Calculations on C15 LaRu2 (Fd-3m) with LDA yield a density of states within about 0.4 eV of the Fermi level of 1.367 states/eV per atom. Calculations on an aluminum-for-tin substitution in O6Si2Sn (C2) (1 in every 4 substituted) with HSE03 yield a calculated widest gap near the Fermi level of 4.500 eV, a calculated gap between filled and empty levels of 0.305 eV, a net spin moment of the cell of 1 μB and a largest spin moment on one atom of 0.224 μB.